{"formula": "Zn2Hg2Se3Te", "sg": "Pm", "case": "+2.4% [100] uniaxial strain", "xc": "DFT-PBEsol", "strain energy [meV/atom]": 3.650, "uniaxial tensile stress (negative in compression) [GPa]": 1.848}
{"formula": "Al4P3As", "sg": "R3m", "case": "+2.25% shear, axes [1-100] and [0001]", "xc": "GFN1-xTB (tight binding)", "strain energy [meV/atom]": 1.057, "shear component of the stress tensor [GPa]": 0.707}